## BaLa2Cl8 (space group C2/m)
DFT-PBEsol results
average distance between La and its 8 nearest neighbours: 2.870 Å

## TaLaO$_4$ (space group No. 13)
DFT-PBE results
average distance between La and its 8 nearest neighbours: 2.528 Å